ScRhNiSn (space group F-43m); BEEF-vdW; calculated electronic band gap 0.0 eV
Cd2GeSe4 (space group I-42m, tetragonal); hybrid DFT (HSE06); calculated electronic band gap 2.3 eV
Al6Co (space group R-3m, rhombohedral); EAM (force field) (remark: without LO-TO splitting); top zone-centre optical mode 296 1/cm
AlNi12Sb3 (space group P4/mmm, tetragonal); SevenNet-0 (machine-learned potential); elastic modulus C44 56.14 GPa; isotropic Poisson ratio (VRH) 0.370; polycrystalline longitudinal sound velocity 5.138 km/s; aggregate shear-wave velocity VS 2.331 km/s; Debye temperature (elastic) 337.1 K